half-Heusler ThPtSn by mBJ -> calculated excess of the least direct gap over the band gap in mBJ 0.00 eV
half-Heusler TiPtGe [F-43m] by mBJ -> calculated excess of the least direct gap over the band gap in mBJ 0.79 eV